Compound, Case, Method, Mean distance to the nearest neighbour [Å], Height between the outermost atoms [Å], Lattice constant a [Å], Lattice constant b [Å], Mean distance from In to its 4 nearest neighbours [Å], Mean distance from Ga to its 4 nearest neighbours [Å]
ordered In0.25Ga0.75Se, nanosheet, PBEsol, 2.473, 5.061, 3.802, 6.593, 2.604, 2.478